Simulation summary

When an O atom (bonded to 2 Ga and 1 Zn; to 2 Ga and 2 Zn without the defect; 3.08 Å from the defect) at an O vacancy (charge +2; the missing O was bonded to 1 Ga and 2 Zn; nearest metals Ga at 1.9 Å, Zn at 2.6 Å, Zn at 3.0 Å, Ga at 3.0 Å and Zn at 3.6 Å) in amorphous gallium-zinc oxide (1:2 Ga:Zn) is calculated with r²SCAN (remark: such values missed their lab check; a learned potential made the glass), the NQCC C_Q for ¹⁷O is 5.49 MHz and the asymmetry parameter of the nuclear quadrupole interaction is 0.54.

When dissolved W in Ru2Al3 in I4/mmm (rich limits set by the pure elements or spontaneous vacancies, ignoring other compounds) is calculated with r²SCAN (remark: this method missed its lab check; this route is in doubt), the equilibrium Ea for Ru-vacancy-assisted diffusion from the ground-state site, Ru-rich is 8.54 eV and the equilibrium activation energy for diffusion by the Ru vacancy mechanism, relative to its most stable site (Al-rich limit) is 3.76 eV.

When the protonolysis reaction BF(CH3)2(g) + HF(g) → BF2CH3(g) + CH4(g) is calculated with r²SCAN-D4//ωB97X-D3(BJ), the 298 K reaction enthalpy is -156.2 kJ/mol.

When the reaction Rh(acac)(cod)* → Rh(cod)* + acac* on Rh(111) precovered with 4.5 C2H5 per nm² (1.57 nm² cell, acac: acetylacetonate, cod: 1,5-cyclooctadiene) is calculated with RPBE//rev-vdW-DF2 (remark: the barrier may be too high, as the path starts above the reactants' lowest state; it binds differently on the clean surface; the clean surface's value is doubtful), the coverage-induced shift of the transition-state energy from its clean-surface value, both relative to the gas phase is 4.85 eV.

When the etch step (*N)Si(OH)3 + H2O(g) → *NH + Si(OH)4(g) (H2O breaking the last Si-N back bond, with a neighbouring group of the surface as the proton's relay; once the site has reacted with 2 H2O) on amorphous Si3N4 with 4.3 NH2 and 4.3 NH per nm² (at the Si that starts bonded to O at 1.62, O at 1.64, O at 1.64 and N at 1.75 Å, whose 1.75 Å bond breaks, 1.16 nm² cell) is calculated with r²SCAN+rVV10 (remark: its edge-sharing tetrahedra may be unusually reactive; one patch of a glass that a learned potential made; one site of one small amorphous model; the surface is metastable, as it has a lower form), the top of the slab's occupied states relative to vacuum at the end of the step, with any evolved gas removed is -4.65 eV, the lowest unoccupied energy level of the slab relative to vacuum after the reaction step and removal of any gaseous product is -0.78 eV and the Δμ per cell along the outward normal (final minus initial surface, any gaseous product removed) is 0.43 e Å.

When SiCl3CH3* on TiSi2(131) (C54 phase, Si/Ti termination, cell with a < b < c) is calculated with detailed balance with unit sticking on optB88-vdW//rev-vdW-DF2 (remark: the same calculation in rev-vdW-DF2 missed its lab check on binding energies), the desorption rate constant at 200 °C, log10(k/s⁻¹) is 5.8, the desorption rate constant at 300 °C, log10(k/s⁻¹) is 7.5 and the desorption rate constant at 400 °C, log10(k/s⁻¹) is 8.7.

When the Ga_Si–C_Si complex in 4H-silicon carbide (4H polytype, charge 0, Cs symmetry) is calculated with r²SCAN, the length of the defect's shortest C-C bond is 1.615 Å and the total spin moment m_spin is 1 Bohr magnetons.

We ran HSE on interstitial H near the interface of SiO2 on relaxed Si0.75Ge0.25(001) (8.6 Å into the Si0.75Ge0.25 from interface 1, bonded to 2 Si at charge +1, bonded to 1 Si at charge -1) (remark: one site in one model) and found that its total spin magnetization in charge state +1 is 0.00 Bohr magnetons, its length of the shortest bond formed by the H atom, with Si, charge state +1 is 1.593 Å and its atomic charge of H in the intrinsic atomic orbital basis, charge state +1 is -0.14 e.

When the V_P–Be_In complex in indium phosphide (in its lowest form at each charge) is calculated with r²SCAN, the defect relaxation volume for q = 0 is -29.6 Å³, the minimum dE_f/dε over defect orientations for biaxial tensile strain in the (001) plane, charge state 0 is 96 meV/%, the upper bound over defect orientations of the formation energy change per unit tensile biaxial strain in the (001) plane, defect charge 0 is 152 meV/%, the minimum ∂E_form/∂ε over orientations, uniaxial tension along [110] with lateral relaxation, charge state 0 is 19 meV/% and the rate of change of the formation energy with uniaxial-stress tensile strain along [110], q = 0, highest value over orientations is 131 meV/%.

When the V_Al–N_O complex in theta-alumina (charge +1, spin 1/2, on the Al site with 4 O at a mean 1.77 Å and the O site with 3 Al at a mean 1.83 Å, about C1 symmetry, nucleus: Al with 6 O at 1.83 to 2.00 Å, 2.7 Å from the atom with the most spin) is calculated with HSE (remark: the isotropic part lacks core polarization), the smallest-magnitude principal component of A(²⁷Al) is 31.6 MHz, the principal ²⁷Al hyperfine coupling of second-largest magnitude is 32.0 MHz and the aluminum-27 A-tensor principal value with the largest magnitude is 43.3 MHz.

When the band of the Al-O stretch of OH bonded to Al (mixed with the bend of OH bonded to Al; 3 modes per cell) at the reacting site before the step O-H* + Hf(NMe2)4 → O-Hf(NMe2)3* + HNMe2 on OH/H-terminated AlN(10-10) (one OH on each surface Al, one H on each surface N) (0.9 nm² cell) is calculated with GGA-PBEsol, the bond length averaged over the stretching bonds is 1.749 Å.

We ran harmonic transition-state theory on rev-vdW-DF2 on MoO2I2* dissociation to MoOI2* + O* on CO/Mo(321) with 7.2 CO species/nm² (1.11 nm² cell) (remark: this method missed its lab check on clean surfaces' barriers; the saddle has no imaginary mode on a rigid slab; the surface itself rearranges; the layer rearranges into a higher form than its reference, and a lower one may exist; may be too fast, as any rise to the separated fragments isn't counted) and found that its log10 γ (reaction probability per gas-phase collision with the surface, no blocking by the layer, 300 °C) is 0.0.

When Pd4 cluster adsorbed on clean RuAl(110) (lowest form found, unreacted with the surface) is calculated with r²SCAN+rVV10 (remark: this method missed its lab check; the program warned about an electronic state; the slab's magnetism may be an artefact; this method wrongly makes the bulk metal magnetic), the formation energy per metal atom (reference: bulk metal) is 0.04 eV.

We ran ωB97M-V//ωB97X-D3(BJ) on the gas-phase abstraction Cu(iPr-amd) + NH2 → Cu(CH3CH(CH3)NC(CH2)NCH(CH3)CH3) + NH3 (iPr-amd: N,N'-diisopropylacetamidinate) and found that its Eckart κ(T) for the highest transition state at T = 100 °C is 1.4, its Eckart κ(T) for the highest transition state at T = 200 °C is 1.3, its Eckart κ(T) for the highest transition state at T = 300 °C is 1.2 and its Eckart κ(T) for the highest transition state at T = 400 °C is 1.1.

When P substituting for Al at the coincidence interface of NiAl(110) with N-terminated wurtzite AlN(000-1) (one solute atom per 0.93 nm², matched at 8:11 surface cells, rotated by 12.4°, AlN strained by 3.7% and -2.7%) is calculated with r²SCAN (remark: not checked against measurements; an idealized interface, with no sites tried inside the AlN), the E_seg,min (from a substitutional site in bulk NiAl, negative if bound) is -1.16 eV.

We ran PBEsol on rescaled r²SCAN geometries on a free-standing [001] NW (diameter 0.94 nm) of Al3Hf in I4/mmm (D022 structure, 36 atoms per repeat, as Al27Hf9, 300 K, current along the wire) (remark: not checked against measurements; partly reconstructed from the ideal cut; a lower structure may have been missed) and found that its ballistic Landauer conductance is 2.15 G₀, its specific ballistic conductance Gb/A is 0.241 ×10¹⁵ S/m², its per-area ballistic conductance ratio (G/A)/(G/A)_bulk is 0.509 and its ratio of electrical conductivity to that of the bulk for a common constant relaxation time is 0.141.

We ran LC-ωPBE-D3(BJ)/SMD//B3LYP-D4 on the cleavage of the Si-H bond of SiH2(GeH3)-H (a cluster model of SiGe) by HF2⁻ with NH4⁺ in aqueous solution (3 further explicit waters, etchant at 1 mol/L, its parts already together, associative path) (remark: this method missed its lab check) and found that its Gibbs free energy of the reactant complex relative to the separated reactants at 25 °C is 26.4 kJ/mol, its Gibbs free energy of the first transition state (Si-F bond formation and 2 H transfers) relative to the separated reactants at 25 °C is 75.0 kJ/mol, its relative Gibbs energy of the intermediate adduct (25 °C, separated reactants taken as zero) is 67.3 kJ/mol, its G(TS2) − G(separated reactants) for the Si–H bond-breaking and H-transfer step at 25 °C is 79.6 kJ/mol and its product-complex free energy at 25 °C, referenced to the free reactants is -48.2 kJ/mol.

We ran HSE06 (partly with r²SCAN force constants) + T-matrix on As_O in bixbyite indium oxide in Ia-3 (charge +1, As relaxed off the site) (remark: not checked against measurements; the defect's scattering is probably a little low; a charged defect's resonance can depend on the cell's size) and found that its frequency of the lowest phonon-scattering resonance, sharp or broad, determined from scattering phase shifts is 2.2 THz.

We ran r²SCAN on a free-standing 0.61 nm diameter [2-1-10] nanowire of Ti in P63/mmc (5 atoms per repeat, 300 K, current along the wire) (remark: not checked against measurements; partly reconstructed from the ideal cut; magnetic here, unlike the bulk, perhaps spuriously; a lower magnetic state may have been missed) and found that its ballistic Landauer conductance is 2.89 G₀, its specific ballistic conductance Gb/A is 0.759 ×10¹⁵ S/m², its per-area ballistic conductance ratio (G/A)/(G/A)_bulk is 1.24, its ratio of electrical conductivity to that of the bulk for a common constant relaxation time is 1.36 and its ratio of majority-spin to total ballistic conductance is 36 %.

We ran PBEsol ΔSCF on r²SCAN+rVV10 geometries on an O atom (bonded to H and C, and to Mg of the surface; donating an H bond to O) of intact adsorbed iPrOH on MgO(100) (clean surface) (coverage 0.71 per nm²) (remark: not checked against measurements) and found that its oxygen 1s core-level binding-energy shift relative to O bonded to H and C in gaseous iPrOH is -1.41 eV.

When the protonolysis reaction SiH2I2(g) + CH3CH2OH(g) → SiH2IOCH2CH3(g) + HI(g) is calculated with ωB97M-V//ωB97X-D3(BJ), the Eckart κ(T) for the highest transition state at T = 100 °C is 1, the Eckart κ(T) for the highest transition state at T = 200 °C is 1, the Eckart κ(T) for the highest transition state at T = 300 °C is 1 and the Eckart κ(T) for the highest transition state at T = 400 °C is 1.

When the reaction SiH2I2* → SiH2I* + I* on Si-terminated IrSi(011) (axes b < a < c) precovered with 2.5 CH2CHCH2 per nm² (1.57 nm² cell) is calculated with harmonic transition-state theory on rev-vdW-DF2 (remark: this method missed its lab check on clean surfaces' barriers; the saddle is mainly another motion than the bond's breaking), the log10 of the backward rate constant in site⁻¹ s⁻¹ at 300 °C and unit coverages is -11.2.

When HF attack on the Hf-O bond of the cluster Hf(OH)3-OY(OH)2(H2O) representing doped or mixed HfO2, aqueous phase (3 further explicit waters, etchant at 1 mol/L, a path on which the metal first binds the new group) is calculated with PBE0-D3(BJ)/SMD//B3LYP-D4 (remark: this method missed its lab check; the change with temperature is unreliable; a structure keeps a stray imaginary mode; the metal has fewer neighbors than in many solids, so may react far more easily than its film; the metal may hold too few waters; ωB97M-V's barriers on metals are below measured ones; forms with a further bridge, which can be much lower, were left out), the common logarithm of the transition-state theory (TST) rate per bond per second in 1 molar etchant at 80 °C is 5.6.

When an O atom (bonded to 2 In and 2 Ga; 3.70 Å from the defect) at an O vacancy holding one H (charge -1; as H on metal; the missing O was bonded to 4 In; nearest metals In at 1.7 Å, In at 2.3 Å, In at 2.4 Å, In at 2.7 Å and In at 3.2 Å) in amorphous indium-gallium oxide (3:1 In:Ga) is calculated with r²SCAN (remark: not checked against measurements; a learned potential made the glass; it may ionize in a larger cell; metals trap two of the electrons, and in HSE06 such forms are almost never as stable as charge +1; without the cell's charged background, about 0.2 eV higher per unit of positive charge; with the core hole its sign may differ), the initial-state O 1s binding energy relative to the average for oxygen in the defect-free film is 0.72 eV and the initial-state chemical shift of the O 1s XPS binding energy from the same atom's defect-free value is -0.19 eV.

When Ag migration by the interstitial mechanism in MoC in P-6m2 is calculated with r²SCAN, the Bader atomic charge of silver in the transition-state configuration is -0.19 e, the magnetic moment of Ag at the transition state is 0 Bohr magnetons, the saddle-point relaxation volume is 21.8 Å³, the shortest Ag–C separation in the transition-state geometry is 2.08 Å and the shortest Ag–Mo separation in the transition-state geometry is 2.33 Å.

We ran r²SCAN on rescaled RPBE geometries on P migration by the interstitial mechanism in Ni in Fm-3m (ferromagnetic) (remark: not checked against measurements; this functional tends to overestimate metals' moments) and found that its 3D migration energy barrier Em without zero-point correction is 1.11 eV and its 3D diffusion barrier with RPBE zero-point correction is 1.09 eV.

When the reaction SiH3CH3* → CH3* + SiH3* on Si-terminated MnP-type RhSi(011) (axes b < a < c) precovered with 8.8 CH3 per nm² (1.58 nm² cell) is calculated with harmonic transition-state theory on rev-vdW-DF2 (remark: this method missed its lab check on clean surfaces' barriers; the layer rearranges into a lower form than its reference; the layer has a lower arrangement that the search missed; counts from the reactant's rearranged layer; the top may be too high, as its layer is in a higher form than the reactant's; the search may have missed a lower arrangement of the layer; only an estimate, as no saddle converged), the log₁₀ of the forward rate constant kf (s⁻¹) at 200 °C is -24.2, the log₁₀ of the forward rate constant kf (s⁻¹) at 300 °C is -18.1 and the log₁₀ of the forward rate constant kf (s⁻¹) at 400 °C is -13.7.

When the etch step (*O)3Si(NH2) + HF(g) + H2O(g) → (*O)2SiF(NH2) + *OH + H2O(g) (HF breaking the Si-O back bond, with H2O as the proton's relay) on α-cristobalite SiO2(101) with 4.9 NH2 per nm² (1.63 nm² cell) is calculated with transition-state theory on HSE06-D3(BJ)//r²SCAN+rVV10 (remark: r2SCAN+rVV10 missed its lab check on barriers; a lower path may exist; the products lie above the transition state; the surface is metastable, as it has a lower form), the log base 10 of the per-second reaction rate constant of the adsorbed species at 25 °C is -13.8, the log base 10 of the per-second reaction rate constant of the adsorbed species at 250 °C is -2.9 and the log base 10 of the per-second reaction rate constant of the adsorbed species at 600 °C is 2.9.

We ran optB88-vdW on rev-vdW-DF2 geometries on an ordered monolayer of the sulfonic acid C4H10O3S (R-SO3H → RSO3* + ½ H2, R = butyl) on (111) face of bare iridium (remark: this kind of calculation missed its lab check) and found that its surface coverage that minimizes the energy per molecule (out of 3.93, 4.49 and 5.24) is 3.93 molecules/nm².

We ran r²SCAN+rVV10 on a bilayer of GaSe-type GaInS2 (S-Ga-In-S from the bottom) on GaSe-type GaInS2 (S-In-Ga-S from the bottom) in AbbA BaaB stacking (sites lettered from the bottom, anions in capitals) (remark: not checked against measurements) and found that its calculated band gap is 2.04 eV.

We ran LAK on r²SCAN geometries on an In atom (bonded to 6 O; 2.58 Å from the defect) at an O vacancy holding two H (charge +2; as one H on metal and a hydroxyl; the missing O was bonded to 3 Ga; nearest metals Ga at 1.5 Å, Zn at 2.9 Å, Ga at 3.0 Å, Ga at 3.0 Å and Ga at 3.0 Å) in amorphous In-Ga-Zn-O (In:Ga:Zn = 1:4:1) (remark: such values missed their lab check, which had only other elements; a learned potential made the glass; includes a lasting rearrangement of the glass; the sign means little, as η is near 1) and found that its ¹¹⁵In quadrupolar coupling constant C_Q is -162 MHz.

We ran LAK on r²SCAN geometries on a Zn atom (bonded to 4 O at 1.95 to 1.99 Å) (the lower in coupling of 2 such) in amorphous indium-zinc oxide (1:2 In:Zn) (defect-free, quenched sample 7) (remark: such values missed their lab check; a learned potential made the glass) and found that its ⁶⁷Zn quadrupolar coupling constant C_Q is -10.4 MHz.